First-principles data

At the rev-vdW-DF2//r²SCAN+rVV10 level, the removal of one surface atom as AlF3(g) on hydroxylated α-Al2O3(1-102), with 4.1 terminal OH and 4.1 bridging OH per nm², after replacing 8.2 OH per nm² by F (1.22 nm² cell) (remark: not checked against measurements; a rebuilt layer, which a real surface needn't reach; an upper bound; the starting surface has a lower form) shows a lowest-energy removal cost among the sites examined, any ligands taken off the surface of 4.64 eV.
At the HSE06//r²SCAN+rVV10 level, the removal of one surface atom as Si(g) on originally adsorbate-free Si(100) with buckled dimer rows in p(2×2) order, with 1.7 N nm⁻² added by adsorption (1.18 nm² cell) (remark: not checked against measurements; a rebuilt layer, which a real surface needn't reach; an upper bound) shows a lowest-energy removal cost among the sites examined, any ligands taken off the surface of 5.13 eV.
According to r²SCAN+rVV10, the removal of one surface atom as Nb(g) on S-covered Nb(110) at a coverage of 4.3 S atoms/nm², starting from the clean surface (0.92 nm² cell) (remark: not checked against measurements; an upper bound) has a lowest-energy removal cost among the sites examined, any ligands taken off the surface of 7.98 eV.
According to r²SCAN+rVV10, the removal of one surface atom as GeBr(g) on H-terminated Ge(111) surface, one H atop each top Ge atom, after Br substitution of 4.8 H nm⁻² (1.25 nm² cell) (remark: not checked against measurements; an upper bound) has a lowest-energy removal cost among the sites examined, any ligands taken off the surface of 4.91 eV.
At the RPBE//r²SCAN+rVV10 level, the removal of one surface atom as ZrO2(g) on ZrN(100), bare before modification, with each of 2.4 N per nm² replaced by 2 O (0.84 nm² cell) (remark: not checked against measurements; a rebuilt layer, which a real surface needn't reach; an upper bound) shows a lowest-energy removal cost among the sites examined, any ligands taken off the surface of 5.11 eV.
According to rev-vdW-DF2//r²SCAN+rVV10, the removal of one surface atom as RhI4(g) on I-covered Rh(100) at a coverage of 13.9 I atoms/nm², starting from the clean surface (1.15 nm² cell) (remark: not checked against measurements; a rebuilt layer, which a real surface needn't reach; an upper bound; r2SCAN+rVV10's magnetism here may be an artefact) has a lowest-energy removal cost among the sites examined, any ligands taken off the surface of 1.93 eV.
According to r²SCAN+rVV10, the removal of one surface atom as AsCl3(g) on initially bare GaAs(110), after adsorbing 13.3 Cl per nm² (1.35 nm² cell) (remark: not checked against measurements; a rebuilt layer, which a real surface needn't reach; an upper bound) has a lowest-energy removal cost among the sites examined, any ligands taken off the surface of 3.08 eV.
According to RPBE//r²SCAN+rVV10, the removal of one surface atom as ZrF4(g) on fluorinated monoclinic ZrO<sub>2</sub>(001) surface bearing 7.5 bridging F/nm², after 5.6 O/nm² were each substituted by 2 F (1.07 nm² cell) (remark: not checked against measurements; an upper bound) has a lowest-energy removal cost among the sites examined, any ligands taken off the surface of 0.13 eV.
At the rev-vdW-DF2//r²SCAN+rVV10 level, the removal of one surface atom as SiCl4(g) on initially bare 4H-SiC(11-20) after adsorption of 18.6 Cl per nm² (1.07 nm² cell) (remark: not checked against measurements; a rebuilt layer, which a real surface needn't reach; an upper bound) shows a lowest-energy removal cost among the sites examined, any ligands taken off the surface of -0.66 eV.
At the r²SCAN+rVV10 level, the removal of one surface atom as H2O(g) on HBr-covered Cu<sub>2</sub>O(111) (2.4 HBr/nm², initially bare) (1.24 nm² cell) (remark: not checked against measurements; a rebuilt layer, which a real surface needn't reach; an upper bound) shows a lowest-energy removal cost among the sites examined, any ligands taken off the surface of 1.17 eV.
At the rev-vdW-DF2//r²SCAN+rVV10 level, the removal of one surface atom as H2O(g) on initially bare hexagonal La<sub>2</sub>O<sub>3</sub>(0001) after adsorption of 7.5 HF per nm² (1.20 nm² cell) (remark: not checked against measurements; a rebuilt layer, which a real surface needn't reach; an upper bound) shows a lowest-energy removal cost among the sites examined, any ligands taken off the surface of 2.35 eV.
According to rev-vdW-DF2//r²SCAN+rVV10, the removal of one surface atom as CBr2(g) on diamond(100)-(2×1), with one H on each dimer atom, after replacing 11.9 H per nm² by Br (1.01 nm² cell) (remark: not checked against measurements; a rebuilt layer, which a real surface needn't reach; an upper bound; its electronic state is in doubt) has a lowest-energy removal cost among the sites examined, any ligands taken off the surface of 6.05 eV.
According to rev-vdW-DF2//r²SCAN+rVV10, the removal of one surface atom as InCl(g) on clean In<sub>0.5</sub>Ga<sub>0.5</sub>As(110) surface after uptake of 5.5 Cl atoms/nm² (1.46 nm² cell) (remark: not checked against measurements; a rebuilt layer, which a real surface needn't reach; an upper bound; the alloy is an ordered stand-in) has a lowest-energy removal cost among the sites examined, any ligands taken off the surface of 1.64 eV.
According to rev-vdW-DF2//r²SCAN+rVV10, the removal of one surface atom as TiF4(g) on bare tetragonal SrTiO<sub>3</sub>(001), SrO-ended, after 5.0 O per nm² were each replaced by 2 F (1.21 nm² cell) (remark: not checked against measurements; a rebuilt layer, which a real surface needn't reach; an upper bound) has a lowest-energy removal cost among the sites examined, any ligands taken off the surface of 6.75 eV.
At the HSE06//r²SCAN+rVV10 level, the removal of one surface atom as NH3(g) on β-Si<sub>3</sub>N<sub>4</sub>(0001) (6.0 NH<sub>2</sub>/nm², 6.0 NH/nm²) after uptake of 0.7 HF/nm² (1.50 nm² cell) (remark: not checked against measurements; an upper bound) shows a lowest-energy removal cost among the sites examined, any ligands taken off the surface of 0.10 eV.
At the RPBE//r²SCAN+rVV10 level, the removal of one surface atom as SiBr2(g) on Si<sub>0.5</sub>Ge<sub>0.5</sub>(100) p(2×2) buckled-dimer surface with 8.2 Br atoms nm⁻² adsorbed on the initially clean surface (1.23 nm² cell) (remark: not checked against measurements; a rebuilt layer, which a real surface needn't reach; an upper bound; one random arrangement of the alloy) shows a lowest-energy removal cost among the sites examined, any ligands taken off the surface of 1.67 eV.
According to RPBE//r²SCAN+rVV10, the removal of one surface atom as Ir(g) on initially bare Ir(100), after adsorbing 13.6 O per nm² (1.18 nm² cell) (remark: not checked against measurements; an upper bound) has a lowest-energy removal cost among the sites examined, any ligands taken off the surface of 8.28 eV.
At the RPBE//r²SCAN+rVV10 level, the removal of one surface atom as InO(g) on initially bare InP(110), after adsorbing 2.0 O per nm² (1.47 nm² cell) (remark: not checked against measurements; a rebuilt layer, which a real surface needn't reach; an upper bound) shows a lowest-energy removal cost among the sites examined, any ligands taken off the surface of 5.86 eV.
According to rev-vdW-DF2//r²SCAN+rVV10, the removal of one surface atom as RuBr4(g) on Br-covered Ru(10-10) at a coverage of 8.7 Br atoms/nm², starting from the clean surface (0.92 nm² cell) (remark: not checked against measurements; an upper bound; its electronic state is in doubt; r2SCAN+rVV10's magnetism here may be an artefact) has a lowest-energy removal cost among the sites examined, any ligands taken off the surface of 8.35 eV.
According to RPBE//r²SCAN+rVV10, the removal of one surface atom as TiF4(g) on fluorinated anatase TiO<sub>2</sub>(001) with 4.7 terminal F per nm², after replacement of 0.8 O per nm² by 2 F each (1.28 nm² cell) (remark: not checked against measurements; a rebuilt layer, which a real surface needn't reach; an upper bound) has a lowest-energy removal cost among the sites examined, any ligands taken off the surface of 2.74 eV.
According to rev-vdW-DF2//r²SCAN+rVV10, the removal of one surface atom as AuO(g) on O-covered Au(111) at a coverage of 10.3 O atoms/nm², starting from the clean surface (0.87 nm² cell) (remark: not checked against measurements; a rebuilt layer, which a real surface needn't reach; an upper bound) has a lowest-energy removal cost among the sites examined, any ligands taken off the surface of 4.45 eV.
According to r²SCAN+rVV10, the removal of one surface atom as SnF4(g) on initially bare (110) surface of rutile SnO<sub>2</sub> after exchanging 4.7 oxygen atoms per square nanometer for 2 fluorine atoms apiece (1.29 nm² cell) (remark: not checked against measurements; an upper bound; sensitive to the slab's thickness) has a lowest-energy removal cost among the sites examined, any ligands taken off the surface of 7.23 eV.
According to rev-vdW-DF2//r²SCAN+rVV10, the removal of one surface atom as GeCl4(g) on initially bare (110) surface of rutile GeO<sub>2</sub> after exchanging 5.6 oxygen atoms per square nanometer for 2 chlorine atoms apiece (1.07 nm² cell) (remark: not checked against measurements; a rebuilt layer, which a real surface needn't reach; an upper bound; sensitive to the slab's thickness) has a lowest-energy removal cost among the sites examined, any ligands taken off the surface of 0.90 eV.
At the RPBE//r²SCAN+rVV10 level, the removal of one surface atom as AlBr3(g) on Br-covered Al(100) at a coverage of 6.3 Br atoms/nm², starting from the clean surface (1.27 nm² cell) (remark: not checked against measurements; a rebuilt layer, which a real surface needn't reach; an upper bound) shows a lowest-energy removal cost among the sites examined, any ligands taken off the surface of 0.67 eV.